Simulation summary

Calculations on phenol adsorbed on SiOCH, modeled as methylated amorphous SiO2 with 2.8 Si-CH3 and 1.4 OH per nm² (1.45 nm² cell, gas at 10 Pa) with transition-state theory on ωB97M-V//r2SCAN+rVV10 (remark: not checked against measurements; one patch of a glass that a learned potential made; the slab may have a lower form) yield a log10(θ) at adsorption-desorption equilibrium for the intact molecule, 250 °C, reactions ignored of -5.6.
Calculations on the elementary step Ir(CH2CHCH2)(CO)* + * → Ir(CH2CHCH2)* + CO* on Ir(211) with harmonic transition-state theory on RPBE//rev-vdW-DF2 yield a log10 of the forward rate constant in s⁻¹ at 200 °C of 5.7, a log10 of the forward rate constant in s⁻¹ at 300 °C of 6.9, a log10 of the forward rate constant in s⁻¹ at 400 °C of 7.7 and a log10 of the reverse rate constant in s⁻¹ at 300 °C, per site at unit coverages of 3.5.
With r2SCAN+rVV10, we obtain for Hf0.5Zr0.5O2:Sr (3.12 cat%) in the monoclinic P21/c phase with compensating V_O on 1.56% of sites (clamped to the polar phase's (111) plane at +1% biaxial strain, in its own lowest orientation, one quasi-random Zr16Hf15SrO63 cell) an average QTAIM atomic charge of Sr of 1.59 e, an average QTAIM atomic charge of Hf of 2.71 e, an average QTAIM atomic charge of Zr of 2.67 e and an average QTAIM atomic charge of O of -1.35 e.
With r2SCAN+rVV10, we obtain for beryllium- and tin-codoped wurtzite GaN, with 8.33% and 8.33% of cation sites occupied, respectively (stress-free, one quasi-random Ga40Be4Sn4N48 cell) (remark: not checked against measurements) a static dielectric constant in the c-plane, strain-clamped of 10.13 and a static dielectric constant parallel to c at constant strain, ε∥^S of 11.36.
Calculations on an isolated 1.17 nm thick (001) slab of MoSi2 (space group I4/mmm, No. 139) (9 atomic layers, both faces Si-terminated and cut 1.29 Å above the next Mo layer, with 9.7 Cl atoms/nm² adsorbed in an ordered layer on the top face, 300 K, current along [010]) with PBEsol on rescaled r2SCAN geometries (remark: not checked against measurements; the adsorbed atoms are so close that they probably repel and overlap) yield a conductance per unit width in the ballistic limit of 5.68 G₀/nm, a specific ballistic conductance Gb/A of 0.376 ×10¹⁵ S/m², a bulk-normalized ballistic conductance per area of 3.20, a conductivity normalised by its bulk value at the same constant τ of 2.22 and a G_bal/G_bal,clean along the same crystal direction of 1.49.
Calculations on an In atom (neighbours O at 2.06, 2.07, 2.10, 2.10 and 2.33 Å; H at 2.29 Å; nearest metal Zn at 3.19 Å; 2.17 Å from the defect) at an O vacancy holding two H (charge +1; as two H on metals; the missing O was bonded to 3 In and 1 Zn; nearest metals In at 2.2 Å, In at 2.2 Å, In at 2.5 Å, Zn at 2.6 Å and In at 3.3 Å) in a-In-Zn-O (cation ratio In:Zn = 2:1) with r²SCAN (remark: a learned potential made the glass; the structure isn't a minimum in HSE06; this form is never the stable one in HSE06) yield a s-channel spin population in the atom's projector augmented-wave sphere of -0.003 electrons, a p-orbital spin population in the atom's PAW sphere of -0.002 electrons and a local d spin magnetization in the PAW sphere of 0.007 electrons.
Calculations on one Ni atom on free-standing pristine monolayer 1T-SnS2 with rev-vdW-DF2 on r2SCAN+rVV10 geometries (remark: not checked against measurements) yield an activation energy for penetration of the sheet from the site where it lands of 2.12 eV.
With LAK, we obtain for V8N (space group P42/mnm, No. 136) (r2SCAN structure) a ⟨vF⟩ of 2.86 ×10⁵ m/s.
With PBEsol + Kubo-Greenwood, we obtain for randomly placed interstitial N atoms in Al (space group Fm-3m) (2.9 per 100 lattice sites, atoms at rest, averaged over directions) (remark: not checked against measurements) a residual electrical resistivity of 10.1 μΩ cm and a ratio of residual resistivity ρ0 to defect content of 3.5 μΩ cm per % of sites.
With harmonic transition-state theory on RPBE//rev-vdW-DF2, we obtain for the reaction Ru(cymene)(chd)* → Ru(cyclo[C(CH(CH3)2)CHCHC(CH2)CHCH])(chd)* + H* on Ru(0001) precovered with 0.6 cymene per nm² (1.59 nm² cell, chd: 1,3-cyclohexadiene, cymene: p-cymene) (remark: any barrier to entering the layer is left out; may be too fast, as any rise to the separated fragments isn't counted) a log10 of the unblocked reaction probability per gas-surface encounter at 300 °C (no blocking by the layer) of -23.3.
With r²SCAN, we obtain for a substitutional phosphorus impurity at the gallium site (PGa) in GaAs (in its lowest form at each charge) a principal value of the isotropic elastic dipole tensor, P, for q = +1 and EF = E_VBM (positive = expansive) of 1.6 eV.
Calculations on an In atom (bonded to 6 O; 3.99 Å from the defect) at an O vacancy holding one H (charge +1; as H on metal; the missing O was bonded to 4 In; nearest metals In at 2.0 Å, In at 2.5 Å, In at 2.6 Å, In at 3.0 Å and In at 3.7 Å) in amorphous In2O3 with r²SCAN (remark: such values missed their lab check, which had only other elements; a learned potential made the glass) yield a ¹¹⁵In NMR quadrupolar coupling parameter C_Q of -213 MHz and an asymmetry ηQ of the quadrupole coupling tensor of 0.44.
With r2SCAN+rVV10, we obtain for the reaction BH2* → BH* + H* (decomposition of an adsorbed fragment; the group's H moves to a surface Si atom that is three or more bonds from its site, and its B atom bonds to a surface Si atom that is two bonds from its site) at neighbouring atoms of two dimers in one row (Si-BH2 and Si-H) on otherwise bare Si(001)-(2×1) (2.36 nm² cell) (remark: this method missed its lab check on barriers; a state with two lone dangling bonds may have a lower, spin-polarized form; the reference surface isn't in its lowest form; the surface rearranged as it relaxed) a barrier height of 1.35 eV and an energy barrier of the reverse step of 2.10 eV.
Calculations on a hydroxyl's O at interstitial H (charge +1) in amorphous 3:1:2 indium-gallium-zinc oxide with r2SCAN ΔSCF (remark: a learned potential made the glass; without the cell's charged background, about 0.2 eV higher per unit of positive charge; some sites aren't minima in HSE06; some sites include a lasting rearrangement of the glass) yield a mean shift in O 1s core-electron binding energy (ΔCEBE) across 22 sites, measured from the oxygen average in the defect-free film of 1.50 eV, a XPS binding-energy shift of O 1s from the oxygen average in the defect-free film (lowest value among 22 sites) of 0.76 eV, a highest of 22 site-resolved oxygen 1s binding-energy shifts, with the oxygen mean in the defect-free film taken as zero of 2.06 eV, a mean O 1s core-level binding-energy shift over the 3 sites bonded to 2 In (relative to the O mean in the defect-free film) of 1.44 eV, a ΔBE(O 1s) vs. the defect-free film's O mean, avg. of the 7 sites bonded to 2 In + 1 Zn of 1.51 eV and a mean O 1s core-level binding-energy shift over the 5 sites bonded to 3 In (relative to the O mean in the defect-free film) of 1.56 eV.
With r²SCAN, we obtain for one added water molecule (whole or as two hydroxyls) in amorphous In-Zn oxide (In:Zn = 5:1) (at a site beside a void where it rests at charge 0 as two hydroxyls, with O bonded to In at 2.23 Å, In at 2.32 Å, In at 2.50 Å, and O bonded to In at 2.14 Å, In at 2.31 Å, In at 2.41 Å) (remark: a learned potential made the glass; not checked against measurements, and a related check on crystals missed; one site in one model) an energy of the dissociated state (two OH groups) relative to the molecular state of -0.32 eV.
With HSE06 on r2SCAN+rVV10 geometries, we obtain for antipolar orthorhombic ZrO2 (space group Pbca) in which silicon substitutes for 6.25% of the cations by filling consecutive cation layers one at a time (layers normal to b of the polar phase) (stress-free, Zr30Si2O64 cell) (remark: not checked against measurements) a ΔE_HOMO relative to the polar Pca2_1 phase, aligned at the anions of 0.03 eV and a conduction band minimum relative to that of the polar Pca21 phase (aligned at the anions) of -0.14 eV.
With HSE06+rVV10 on r2SCAN+rVV10 geometries, we obtain for one Bi atom on free-standing pristine monolayer 1T-HfSe2 (where it lands, in a periodic sheet of 48 atoms) (remark: the spin state depends on the k-mesh) an energy of the highest occupied state referenced to the atom-side vacuum level of -4.60 eV and a bottom empty electronic level, measured from the vacuum level on the side where the atom sits of -4.29 eV.
Calculations on the reaction RhO(Cp)* → RhO* + (Cp)* on Rh(211) with harmonic transition-state theory on optB88-vdW//rev-vdW-DF2 (remark: the same calculation in rev-vdW-DF2 missed its lab check on barriers; a bond is so stretched that an adsorbate may be little more than its pieces; the saddle has no imaginary mode on a rigid slab) yield a log10 of the forward rate constant in s⁻¹ at 200 °C of 10.6, a log10 of the forward rate constant in s⁻¹ at 300 °C of 11.1 and a log10 of the forward rate constant in s⁻¹ at 400 °C of 11.4.
With r2SCAN+rVV10, we obtain for a shorted capacitor of tetragonal (P4mm) BaTiO3 (001) between Co-ended CoAl(001) electrodes (16 cation planes thick, ending in TiO2 below and BaO above, CsCl-type CoAl strained to fit the film, abrupt single-domain model, polarized toward the top interface, planes counted from the interface that the polarization points away from) (remark: not checked against measurements) an avg. cation Bader charge, cation plane no. 1 of 2.14 e, an avg. cation Bader charge, cation plane no. 2 of 1.57 e, an avg. cation Bader charge, cation plane no. 3 of 2.30 e, an avg. cation Bader charge, cation plane no. 4 of 1.56 e, an avg. cation Bader charge, cation plane no. 5 of 2.30 e and an avg. cation Bader charge, cation plane no. 6 of 1.56 e.
With CCSD(T)//ωB97X-D3(BJ), we obtain for the gas-phase dissociative electron attachment e⁻ + InMe2Et → InMeEt⁻ + CH3 (remark: not checked against measurements) a thermochemical threshold at 0 K of 1.36 eV.
With LC-ωPBE-D3(BJ)/SMD//B3LYP-D4, we obtain for the oxidation of the Ge-Si bond in the SiGe cluster model GeHF2-SiH3 by aqueous peracetic acid (3 further explicit waters, etchant at 1 mol/L, multistep oxidation) (remark: this method missed its lab check) a Gibbs free energy of the reactant complex relative to the separated reactants at 25 °C of 23.9 kJ/mol, a Gibbs free energy of the intermediate (bond intact) relative to the separated reactants at 25 °C of 75.0 kJ/mol, a Gibbs energy of the second transition state relative to the separated reactants (2 Ge-O bonds form, Ge-Si breaks, O-O breaks and 2 H transfers, 25 °C) of 91.8 kJ/mol and a ΔGPC relative to isolated reactants (T = 25 °C) of -433.0 kJ/mol.
Calculations on VAl10 (space group Fd-3m, No. 227) with RPBE//rev-vdW-DF2 (remark: not checked against measurements) yield a harmonic-level free energy change on formation from the elements at 200 °C of -0.080 eV/atom, a harmonic-level free energy change on formation from the elements at 300 °C of -0.077 eV/atom and a harmonic-level free energy change on formation from the elements at 400 °C of -0.075 eV/atom.
Calculations on 4H-SiC (P63mc) with Sb on 2.08% of the C sites (1.0×10²¹ cm⁻³) (periodic array of neutral dopants, site beside 4 Si (hexagonal), at the undoped r2SCAN lattice, site symmetry 3m, no spin-orbit coupling) with HSE06 on r2SCAN geometries (remark: this method missed its lab check; another form is close in energy, and other methods may prefer it) yield a m*_opt ∥ c (undoped host, rigid bands, same n) of 0.616 mₑ and an in-plane (⊥ c) electron optical mass for the rigid-band host at equal carrier concentration of 0.364 mₑ.
Calculations on gaseous Mn(EtCp)2⁺ (triplet, cation of: bis(ethylcyclopentadienyl)manganese) with ωB97X-D3(BJ) yield an E_ZPE of 7.761 eV.
With HSE, we obtain for near-interfacial O_i defect in an a-Al2O3/a-InGaZn4O7 stack (0.6 Å into the amorphous InGaZn4O7 from interface 2, bonded to 1 In + 1 O + 1 Zn at charge 0, bonded to 1 Al + 2 In + 1 Zn at charge -2) (remark: one site in one model; a metastable level; not converged with the cell's size; this method missed its lab check) a thermodynamic charge-state transition energy (-1/-2) measured from the valence band top of amorphous InGaZn4O7 of 1.41 eV, a trap level (-1/-2) below EC of a-InGaZn4O7 of 1.07 eV, a thermodynamic charge-state transition energy (-1/-2) measured from the valence band top of amorphous Al2O3 of 1.53 eV and a trap level (-1/-2) below EC of a-Al2O3 of 3.91 eV.
With RPBE//rev-vdW-DF2, we obtain for *NH3 + *Cl → *NH2 + *HCl on Mo(110) (remark: not checked against measurements) a reaction energy relative to isolated adsorbed species, without coadsorbate interactions of 1.62 eV.
Calculations on L21 ScCu2Ga with r2SCAN + Boltzmann transport with electron-phonon scattering (remark: this method missed its lab check on Hall coefficients for a constant mean free path; may not be converged) yield a weak-field ordinary Hall coefficient at 295 K of 0.227 ×10⁻¹⁰ m³/C and a phonon-limited Hall mobility μH at 295 K of 1.3 cm²/(V s).
With RPBE on rescaled r2SCAN geometries, we obtain for an isolated 0.71 nm thick (111) slab of Al3Sc (space group Pm-3m, No. 221) (3 atomic layers, with 3.5 Cl atoms/nm² adsorbed in an ordered layer on the top face) (remark: not checked against measurements) an adsorption energy per Cl atom relative to ½ Cl2 (negative = bound, no ZPE) of -2.27 eV.
With HSE06 on r2SCAN geometries, we obtain for Ge (Fd-3m) with Pb on 1.56% of the Ge sites (6.8×10²⁰ cm⁻³) (periodic array of neutral dopants, at the undoped r2SCAN lattice, no spin-orbit coupling, conduction band edge taken at L) (remark: not checked against measurements) a doped-to-undoped conduction band velocity ratio at the filling level for one electron per dopant, corrected for supercell band folding of 1, an unfolded conduction-band spectral weight at the Fermi level expected for one electron per dopant of 98 %, a fraction of conduction-band weight on lead at the level one electron per dopant would fill to of 1.2 % and a wavefunction weight of the undoped conduction band on the replaced atom, at the nominal Fermi level for one electron per impurity atom of 1.6 %.
Calculations on gaseous C2H6 (name: ethane) with ωB97M-V//ωB97X-D3(BJ) yield an ionisation energy (vertical) of 12.37 eV and an adiabatic ionization energy of 11.30 eV.
With rev-vdW-DF2, we obtain for Cl adatom on a freestanding 1T-phase PtSe2 monolayer (remark: such values missed their lab check) a (+/0) thermodynamic transition level above the valence band edge of 0.23 eV, a donor ionization energy (+/0) of 1.07 eV, a (+1/0) charge transition level relative to the vacuum level of -5.63 eV, an acceptor ionization energy (0/-) of 0.74 eV, a (0/-) thermodynamic transition level below the conduction band edge of 0.56 eV and a (0/-1) charge transition level relative to the vacuum level of -5.12 eV.
Calculations on a Zn atom (bonded to 5 O; to 4 O without the defect; 2.36 Å from the defect) at interstitial H (charge -1; as a hydroxyl; nearest metals Zn at 2.4 Å, Zn at 2.4 Å, Ga at 2.5 Å, Zn at 2.6 Å and Ga at 2.8 Å) in amorphous 4:2:3 indium-gallium-zinc oxide with r²SCAN (remark: such values missed their lab check; a learned potential made the glass; it may ionize in a larger cell; metals trap two of the electrons, and in HSE06 such forms are almost never as stable as charge +1; the sign means little, as η is near 1) yield an electric quadrupole interaction constant C_Q(⁶⁷Zn) of 32.0 MHz and an asymmetry ηQ of the quadrupole coupling tensor of 0.91.